Calculated properties

When gaseous GaMe(NMe2)2 (name: bis(dimethylamido)(methyl)gallium) is calculated with B2GP-PLYP-D3(BJ)//ωB97X-D3(BJ) (remark: not checked against measurements), the adiabatic ionization energy is 7.26 eV.

When gaseous Fe(chd)(CO)2 (name: dicarbonyl(1,3-cyclohexadiene)iron) is calculated with r2SCAN-D4//ωB97X-D3(BJ) (remark: not checked against measurements; a ground state's spin is unsure), the adiabatic ionization energy is 6.55 eV and the vertical electron affinity is 1.29 eV.

When gaseous GeH3Br (name: bromogermane) is calculated with CCSD(T)//ωB97X-D3(BJ) (remark: not checked against measurements), the adiabatic ionization energy is 10.26 eV, the adiabatic electron affinity is 0.33 eV and the anion vertical detachment energy is 2.12 eV.

We ran ωB97M-V//ωB97X-D3(BJ) on gaseous SiH(PMe3) (name: hydrido(trimethylphosphine)silicon) (remark: not checked against measurements) and found that its adiabatic ionization energy is 6.10 eV.

We ran ωB97M-V//ωB97X-D3(BJ) on gaseous Mo(NMe2)3 (name: tris(dimethylamido)molybdenum) (remark: not checked against measurements; a ground state's spin is unsure) and found that its adiabatic ionization energy is 5.76 eV.

When gaseous CFCl2I (name: dichlorofluoroiodomethane) is calculated with r2SCAN-D4//ωB97X-D3(BJ), the adiabatic ionization energy is 9.67 eV.

When gaseous Mo(CO)2(NO) (name: dicarbonyl(nitrosyl)molybdenum) is calculated with PBE0-D3(BJ)//ωB97X-D3(BJ) (remark: not checked against measurements), the adiabatic ionization energy is 6.79 eV.

When gaseous ZnEt(nBu) (name: butyl(ethyl)zinc) is calculated with ωB97M-V//ωB97X-D3(BJ) (remark: not checked against measurements), the adiabatic ionization energy is 8.08 eV.

We ran PBE0-D3(BJ)//ωB97X-D3(BJ) on gaseous Ir(NMe2) (name: (dimethylamido)iridium) (remark: not checked against measurements; a ground state's spin is unsure) and found that its adiabatic ionization energy is 7.24 eV.

When gaseous IrO2Br2 (name: dibromodioxoiridium) is calculated with r2SCAN-D4//ωB97X-D3(BJ) (remark: not checked against measurements), the adiabatic ionization energy is 9.33 eV, the vertical electron affinity is 2.80 eV, the adiabatic electron affinity is 3.89 eV and the anion vertical detachment energy is 4.50 eV.

When gaseous Zr(OMe)3(CO) (name: carbonyltrimethoxozirconium) is calculated with ωB97M-V//ωB97X-D3(BJ) (remark: not checked against measurements), the adiabatic ionization energy is 5.43 eV.

We ran r2SCAN-D4//ωB97X-D3(BJ) on gaseous Ni(OH)(Me-amd) (name: (N,N'-dimethylacetamidinato)(hydroxo)nickel) (remark: not checked against measurements; a ground state's spin is unsure) and found that its adiabatic ionization energy is 7.20 eV.